Simulation summary

Q: What does r²SCAN+U give for ZrMoO4 (I41/amd)?
A: The largest atomic moment is 1.31 μB, the magnetisation is 0.37 T and the lead of parallel spins over the best other order is 1 meV per magnetic atom.

Task: estimate the PBEsol result for Nb2PdSe6 (C2/m).
Answer: net moment 0.00 μB per atom

Task: estimate the revTPSS result for Pd6Al5 (Immm).
Answer: density 7.94 g/cm³ and states at Fermi level 0.34 per eV per atom

Q: What does HSE06 with spin-orbit coupling where it matters, averaged at 300 K, over all directions give for ordered MgTe0.75Se0.25 (P-43m)?
A: The mean hole mass in HSE06 is 1.00 mₑ.

Task: estimate the r²SCANh result for a neutral O vacancy in α-Zn2V2O7 (C2/c) (O-rich).
Answer: defect formation energy 3.66 eV

Task: estimate the the study of a defect (r²SCAN, against HSE06's band edges) result for Cu in an interstitial position in Ca3MgO4 (Cmmm).
Answer: defect's formation energy in mid-gap, under the growth that favours it 2.67 eV and mid-gap cost of interstitial Cu from its element 2.67 eV

Q: What does r2SCAN give for Au8In2Al (Immm)?
A: The shear modulus is 17 GPa and the Young's modulus is 47 GPa.

Q: What does HSE06 give for CuZn7Ni8O16 (C2/m)?
A: The largest atomic moment is 1.70 μB and the magnetisation is 0.00 T.

Task: estimate the r2SCAN result for Y4ScN4 (I4/m).
Answer: shear modulus 101 GPa and Young's modulus 242 GPa

Q: What does r²SCAN+rVV10 give for the Na2Pb3Br8 (11-20) surface (R-3m)?
A: The surface energy is 0.27 J/m².

Task: estimate the r2SCAN result for Ca2Ni12Si7 (P-6).
Answer: net moment 0.00 μB per atom

Q: What does HSE06 give for CsLaW2O8 (cesium lanthanum double tungstate) (P4/nnc)?
A: The net moment is 0.00 μB per atom.

Task: estimate the r²SCAN+rVV10 result for a neutral Te vacancy in LiIn5Te8 (P-42m) (Te-rich).
Answer: defect formation energy 1.55 eV

Task: estimate the r²SCAN+rVV10 result for Ag2CuPSe4 (I-42m).
Answer: bulk modulus 61 GPa

Task: estimate the r2SCAN result for MnGaGe (P4/nmm).
Answer: energy of formation -0.12 eV per atom

Q: What does RPBE give for the Fe9Co7 (110) surface (Pm-3m)?
A: The surface energy is 2.15 J/m².